Ge₃SSeTe [P3m1], ultrathin sheet, number of layers: 3 / rev-vdW-DF2 / cleaving energy: 1.21 J/m^2